TASK gives V_N+Cl near the SiO₂-on-Si₃N₄ interface (1.1 Å from interface 1 on the amorphous SiO₂ side) (remark: one site in one model; shallow levels aren't counted) a stable charge with the Fermi level at the CBM of amorphous Si3N4 of 0.00 e.
r2SCAN gives the complex formed by a F-on-O substitution and a Ga vacancy in β-gallium oxide in C2/m (4 O around the Ga site (mean 1.84 Å) and 3 Ga around the O site (mean 1.91 Å), M = 3 μ_B for charge +1, 2 μ_B for charge 0, charge 0 in its metastable form) (remark: the spin is unsure; such energies were too low in their lab check) a vertical emission energy if radiative (electron capture at charge +1) of 1.74 eV.
LAK on r²SCAN geometries gives an O atom (bonded to 3 In and 1 Ga at 2.08 to 2.27 Å) in amorphous ternary oxide containing indium and gallium in a mole ratio of 2 to 1 (pristine, quenched model 6) (remark: such values missed their lab check; a learned potential made the glass) a quadrupole coupling C_Q of ¹⁷O of 2.13 MHz.
r²SCAN+rVV10 predicts that a polar o-phase (Pca21) ZrO₂ (001) layer between two grounded Si-terminated WSi₂ (001) contacts (8 cation planes thick, tetragonal WSi2 strained to fit the film, abrupt single-domain model, polarization counted from cubic fluorite, polarized from bottom to top, with one O moved from the film's outermost layer into the electrode at the top interface, one per 53 Å², neutral cell, planes counted from the interface that the polarization points away from) (remark: not checked against measurements) has an out-of-plane polar cation-anion offset in cation plane 2 of 0.29 Å, an out-of-plane polar cation-anion offset in cation plane 3 of 0.30 Å, an out-of-plane polar cation-anion offset in cation plane 4 of 0.30 Å, an out-of-plane polar cation-anion offset in cation plane 5 of 0.31 Å, an out-of-plane polar cation-anion offset in cation plane 6 of 0.32 Å and an out-of-plane polar cation-anion offset in cation plane 7 of 0.32 Å.
r2SCAN gives the complex formed by a Ga-on-Hf substitution and a Ga-on-Hf substitution in ordered Hf₀.₅Zr₀.₅O₂ in Pc (polar orthorhombic phase, Hf and Zr in alternate (001) planes, charge -2, atom: Ga with 6 O at 1.94 to 2.28 Å, part of the defect) a Bader charge of Ga (ground state) of 1.97 e.
r2SCAN gives calcium and hafnium co-doped AlN, hexagonal BN-like polymorph with planarity enforced, 16.7% and 16.7% of cation sites respectively (ε_xx = ε_yy = +3% referred to the wurtzite phase's (0001) plane, one SQS realization, Al₃₂Ca₈Hf₈N₄₈) (remark: not checked against measurements) a lattice constant a of 3.402 Å and a lattice constant c of 4.507 Å.
HSE06 ΔSCF on r²SCAN+rVV10 geometries predicts that an S atom (in SH; bonded to H, and to Ti of the surface; accepting an H bond from O) of the adsorbed product of the step H2S → SH* + H* (H2S dissociates at a bond to H) on bare rutile-phase TiO₂ (110) substrate (adsorbed at an areal density of 0.87/nm²) (remark: not checked against measurements; the product may have lower forms) has a core-level S 2p3/2 binding-energy shift (relative to S bonded to 2 H in gaseous H2S) of -2.69 eV.
RPBE//rev-vdW-DF2 gives CH₃C(ads) → CH₂C(ads) + H(ads) on Al/Cu-terminated η2-CuAl(001) in the b < c < a axis setting an activation barrier from the adsorbed reactant of 1.38 eV.
PBE0-D3(BJ)/SMD//B3LYP-D4 predicts that the F⁻/NH₄⁺ etching of the Si-H bond of the Si(GeH₃)₃-H cluster (model for SiGe) in water (explicit solvation by 3 extra waters, 1 molar etchant in preassociated form, associative channel) (remark: this method missed its lab check) has a Gibbs energy of the reactant complex relative to the separated reactants (25 °C) of 23.2 kJ/mol, a Gibbs energy of the first transition state relative to the separated reactants (Si-F forms, 25 °C) of 80.1 kJ/mol, a Gibbs energy of the intermediate relative to the separated reactants (adduct, 25 °C) of 60.3 kJ/mol, a Gibbs energy of the second transition state relative to the separated reactants (Si-H breaks and H transfer, 25 °C) of 101.6 kJ/mol and a Gibbs energy of the product complex relative to the separated reactants (25 °C) of 13.7 kJ/mol.
rev-vdW-DF2 gives the transition-state structure for N diffusing into the Ru(101̄0) slab (10.1 nitrogen atoms per square nanometre adsorbed (7 per cell), the most weakly bound one between its most stable site up to 2.15 Å deep and its most stable site 2.15 to 4.3 Å deep, the others staying on the surface) (remark: the saddle leads to a state with another adatom moved) a vibrational frequency of N in the fixed host (lower of two modes across the path) of 720 cm⁻¹ and a vibrational frequency of N in the fixed host (higher of two modes across the path) of 827 cm⁻¹.
r²SCAN+rVV10 predicts that the reaction In(CH3)2* → InCH3* + CH3(g) (desorption of a radical) at a surface As atom on AlAs (110) surface, otherwise clean (cell cross-section 1.36 nm² parallel to the surface) has a length of the In-C bond before it breaks of 2.16 Å.
ωB97X-D3(BJ) predicts that gaseous Ge(hmds)2 (name: bis(bis(trimethylsilyl)amido)germanium) has a Hirshfeld charge on the Ge atom of 0.35 e and a Hirshfeld charge on each bis(trimethylsilyl)amido ligand of -0.17 e.
r2SCAN gives an O atom (bonded to 1 In and 3 Zn; 3.32 Å from the defect) at an O vacancy with one H 4.8 Å away (charge -1; as H on metal; the missing O was bonded to 1 In and 2 Zn; the metals nearest to the vacant site are In at 1.4 Å, Zn at 2.0 Å, Zn at 2.5 Å, Zn at 3.1 Å and Zn at 3.3 Å) in amorphous mixed oxide of indium, gallium and zinc in the atomic proportions 1:1:2 (remark: such values missed their lab check; a learned potential made the glass; metals trap two of the electrons, and in HSE06 such forms are almost never as stable as charge +1; the sign means little, as η is near 1) a quadrupole coupling C_Q of ¹⁷O of 2.40 MHz and a field-gradient asymmetry η of 0.94.
optB88-vdW//rev-vdW-DF2 predicts that the reaction CH₂N* → HCN* + H* on Al-terminated D023-ZrAl₃(110) (remark: not checked against measurements) has a reaction energy (each species adsorbed separately) of 0.66 eV.
r2SCAN gives an In atom (bonded to 6 O; 3.36 Å from the defect) at interstitial H (charge +1; as a hydroxyl; nearest metals In at 2.6 Å, In at 2.6 Å, In at 3.0 Å, In at 3.4 Å and In at 3.4 Å) in amorphous ternary oxide containing indium and gallium in a mole ratio of 1 to 1 (remark: such values missed their lab check, which had only other elements; a learned potential made the glass; the sign means little, as η is near 1) a quadrupole coupling C_Q of ¹¹⁵In of 143 MHz and a field-gradient asymmetry η of 1.
r²SCAN+rVV10 gives a freestanding ZrO₂ membrane with (1̄11) faces and 6 cation layers, derived from the monoclinic P21/c polymorph (with 2 H2O taken up on each face, doped with 1 Al for Zr and 1 interstitial H per 44 Å² cell, dopants in the outermost cation layer) (remark: not checked against measurements; sensitive to the arrangement of H) a change on doping in the vacuum-level step (face near the dopants minus far face) of -0.45 eV.
ωB97M-V//r²SCAN+rVV10 gives the reaction Zr* + 4 F* + CH3COOH(g) → Zr vacancy + ZrF3(CH3COO)(g) + HF(g) at a top Zr atom (originally bonded to 6 F) on β-ZrF4(100) (1.54 nm² cell) (remark: r2SCAN+rVV10 missed its lab check on which materials etch) an overall reaction energy per atom removed of 3.58 eV.
RPBE//rev-vdW-DF2 predicts that the reaction Mo((CH3)3CN)2(N(CH3)2)2* → Mo(CH3C(CH2)(CH3)N)((CH3)3CN)(N(CH3)2)2* + H* on Si-terminated tetragonal MoSi2(112) precovered with 3.6 I per nm² (1.65 nm² cell) (remark: the barrier may be too high, as the path starts above the reactants' lowest state; any barrier to entering the layer is left out) has an energy of the transition state relative to the gas-phase reactant of 3.98 eV.
DLPNO-CCSD(T)/CBS//B3LYP-D4 plus ωB97M-V/SMD solvation predicts that HF-induced splitting of MoO₂(OH)-OMoO₂OH (MoO₃ model cluster) at its Mo–O bond under aqueous conditions (3 extra explicit H2O, [etchant] = 1 M, incoming ligand coordinates to the metal first) (remark: this method missed its lab check; the change with temperature is unreliable; the metal has fewer neighbors than in many solids, so may react far more easily than its film; the metal may hold too few waters; ωB97M-V's barriers on metals are below measured ones; forms with a further bridge, which can be much lower, were left out) has a log10 of the Eyring rate per bond in s⁻¹ (80 °C, 1 mol/L of etchant) of 6.0.
r²SCAN+rVV10 predicts that HfO₂ (polar orthorhombic, No. 29) doped with Sc and W on 12.5% and 6.25% of the cation sites respectively (unstressed, one Hf₂₆Sc₄W₂O₆₄ special quasi-random structure, single-domain, long axis labelled 1, positive 3 along the polarization relative to the fluorite parent phase) (remark: not checked against measurements) has an elastic constant C44 of 93 GPa, an elastic constant C55 of 87 GPa and an elastic constant C66 of 126 GPa.
HSE06 ΔSCF on r²SCAN+rVV10 geometries gives an O atom (in CO2; bonded to C, and to Si of the surface) of reacted CO2 (inserted into a surface Si-Si bond) on Si(100)-2×1 surface saturated with H–Si–Si–NH₂ dimers, all oriented the same way within a row (adsorbed at an areal density of 0.85/nm²) (remark: other products may be lower) a core-level O 1s binding energy (from the vacuum level of the adsorbate-free surface, calibrated to one measured line) of 536.22 eV.
HSE06 gives interstitial O in amorphous Ga-Zn oxide (Ga:Zn = 1:2) (mean over sites) (remark: a learned potential made the glass; not checked against measurements; it may sooner change its charge at some sites; a lower hop is often missed) a lowest single-hop barrier (charge -2, the spare oxide ion moves on) of 0.84 eV.
ωB97M-V//ωB97X-D3(BJ) predicts that the gas-phase dissociative ionization e⁻ + BMe2(dmae) → BMe2 + dmae⁺ (rearranged) + 2 e⁻ (dmae: 2-dimethylaminoethoxo) (remark: not checked against measurements) has a thermochemical threshold energy at 0 K of 10.66 eV.
r2SCAN gives O-doped GaAlAs₂ (P-4m2, 1.4×10²¹ cm⁻³, 6.25% of As sites substituted) (ordered alloy, periodic array of neutral dopants, at the undoped r2SCAN lattice, site symmetry mm2) (remark: not checked against measurements; another form is close in energy, and other methods may prefer it) a mean linear lattice strain if the cell were freed of -0.477 %, a lattice strain along c if the cell were freed of 0.804 %, a lattice strain perpendicular to c if the cell were freed of -1.118 %, a linear lattice strain per dopant density of -3.49 Å³ and a calculated change in the band gap from the dopants' lattice strain alone of 0.010 eV.